DFT results

## Sn2Ge3Si3 in Pm
r2SCAN results
minimum distance from Sn to its nearest neighbors: 2.540 Å
longest Sn–X distance (X = first-shell neighbor): 2.636 Å

## SI2 in P42/mnm
rev-vdW-DF2 results
computed VBM–CBM gap: 0.81 eV